Computed values

crystal & space group & system & theory & result \\
\hline
SnAs (tin arsenide) & P63/mmc, #194 & - & r²SCAN & product of resistivity and electron mean free path along the c direction 12.58 10⁻¹⁶ Ω m² \\
rutile-type iridium oxide & - & uniaxial strain ε = +1.5% along [001] & GGA-PBEsol & product of resistivity and electron mean free path along the c direction 15.02 10⁻¹⁶ Ω m²; strain energy 3.847 meV/atom; tension-positive uniaxial stress 7.881 GPa \\
ZrTi & P-6m2, #187 & SL with (m, n) = (3, 3) & GGA-PBEsol & product of resistivity and electron mean free path along the c direction 25.96 10⁻¹⁶ Ω m² \\
HfAlB4 & P6/mmm, #191 & SL with (m, n) = (1, 1) & GGA-PBEsol & product of resistivity and electron mean free path along the c direction 13.22 10⁻¹⁶ Ω m² \\
W2RuPt & P4/mmm, #123 & - & SOGGA & product of resistivity and electron mean free path along the c direction 9.265 10⁻¹⁶ Ω m² \\
Li2B & R-3m, #166 & - & GGA-PBEsol & product of resistivity and electron mean free path along the c direction 35.25 10⁻¹⁶ Ω m² \\
RhPt3 & P4/mmm, #123 & - & r²SCAN & product of resistivity and electron mean free path along the c direction 4.557 10⁻¹⁶ Ω m² \\
Zr2O & P42/mnm, #136 & - & GGA-PBEsol & product of resistivity and electron mean free path along the c direction 13.28 10⁻¹⁶ Ω m² \\
WN & Pm-3m & +2% biaxial strain in the (001) plane & r²SCAN & product of resistivity and electron mean free path along the c direction 12.14 10⁻¹⁶ Ω m²; strain energy 24.76 meV/atom; half-trace of the in-plane stress tensor (compression negative) 16.48 GPa \\
LaIr3Ge2 & P6/mmm, #191 & - & r²SCAN & product of resistivity and electron mean free path along the c direction 8.220 10⁻¹⁶ Ω m² \\
CaAg3B & P-6m2, #187 & - & r²SCAN & product of resistivity and electron mean free path along the c direction 8.127 10⁻¹⁶ Ω m² \\
PtB (platinum monoboride) & I4/mmm, #139 & - & BEEF-vdW & product of resistivity and electron mean free path along the c direction 56.70 10⁻¹⁶ Ω m² \\
YZn2Ge2 & P-3m1, #164 & - & r²SCAN & product of resistivity and electron mean free path along the c direction 13.30 10⁻¹⁶ Ω m² \\
La2PdNiSb2 & P-6m2, #187 & - & r²SCAN & product of resistivity and electron mean free path along the c direction 210.2 10⁻¹⁶ Ω m² \\
Pt2Al3 & I4/mmm, #139 & - & r²SCAN & product of resistivity and electron mean free path along the c direction 56.46 10⁻¹⁶ Ω m² \\
Ag4Sc & I4/m, #87 & - & r²SCAN & product of resistivity and electron mean free path along the c direction 15.19 10⁻¹⁶ Ω m² \\
Nb4CN & P-3m1, #164 & - & r²SCAN & product of resistivity and electron mean free path along the c direction 10.19 10⁻¹⁶ Ω m² \\
LaCo2B2 & I4/mmm, #139 & at 6 GPa & GGA-PBEsol & product of resistivity and electron mean free path along the c direction 9.693 10⁻¹⁶ Ω m² \\
Sc4HfAg & P4/mmm, #123 & - & r²SCAN & product of resistivity and electron mean free path along the c direction 23.10 10⁻¹⁶ Ω m² \\
LaIrP & I41md & - & GGA-PBEsol & product of resistivity and electron mean free path along the c direction 23.36 10⁻¹⁶ Ω m² \\
CaPdZnGa2 & I-4m2, #119 & - & r²SCAN & product of resistivity and electron mean free path along the c direction 11.46 10⁻¹⁶ Ω m² \\
LaAu5 & P4/mmm & - & r²SCAN & product of resistivity and electron mean free path along the c direction 14.59 10⁻¹⁶ Ω m² \\
La2PtCuC & P4/mmm, #123 & lattice fixed to that of La2CoCuC & GGA-PBEsol & product of resistivity and electron mean free path along the c direction 7.766 10⁻¹⁶ Ω m² \\
ZnMg & R-3m, #166 & - & BEEF-vdW & product of resistivity and electron mean free path along the c direction 8.576 10⁻¹⁶ Ω m² \\